Crystal; Theory; Remark; Log10 of the rate of crossing the barrier through the sheet in s⁻¹ (per opening, from the gas at 1 bar, 25 °C); Log10 of the rate of crossing the barrier through the sheet in s⁻¹ (per opening, from the gas at 1 bar, 400 °C)
one H2 molecule on free-standing graphene with a 21.8° tilt boundary of pentagons and heptagons; transition-state theory on RPBE-D3(0) on r2SCAN+rVV10 geometries; "not checked against measurements; rough, by a factor of ten or more; no tunnelling"; -123.7; -51.5